Calculated properties

With r2SCAN meta-GGA, we obtain for TaTi2O6 (space group P42/mnm) a unit-cell edge length a of 4.690 Å, a c of 8.980 Å, a mass density of 6.265 g/cm3, an average nearest-neighbor distance ⟨dNN⟩ of 1.977 Å and a min. internuclear distance of 1.971 Å.
With DFT (PBEsol), we obtain for neutral antisite Ag on the In sublattice (site 1 of 2) in Ag12In3Sn (space group Fmmm) (32-atom simulation cell, with respect to the elemental phases) an energy of formation of 0.16 eV.